DFT results

With CCSD(T) with measured sublimation enthalpies, we obtain for the reaction Rh(CH2CHCHCH2)Cp(g) + 47/2 H2O2(g) → Rh(s) + 9 CO2(g) + 29 H2O(g) an enthalpy of reaction at 298 K of -79.15 eV.

Calculations on the reaction IrCp(CO)2(g) + 23/2 N2O(g) → Ir(s) + 5 CO2(g) + 2 CO(g) + H2(g) + 23/2 N2(g) + 3/2 H2O(g) with CCSD(T) with measured sublimation enthalpies yield an enthalpy of reaction at 298 K of -34.80 eV.

With ωB97M-V with measured sublimation enthalpies, we obtain for the reaction Ru(acac)2(CO)2(g) + 2 SiH(CH3)3(g) → Ru(s) + 2 SiH3OC(CH3)(CHC(CH3)(O))(g) + 7/2 C2H4(g) + CO2(g) (acac: acetylacetonate) (remark: this method missed its lab check) an enthalpy of reaction at 298 K of 4.14 eV.

With ωB97M-V with measured sublimation enthalpies, we obtain for the overall reaction MoBr4(g) + (4/3) (CH3)2NNH2(g) → Mo(s) + (4/3) CH3NCH2(g) + (2/3) N2(g) + 4 HBr(g) (remark: this method missed its lab check) an enthalpy of reaction at 298 K of -0.13 eV.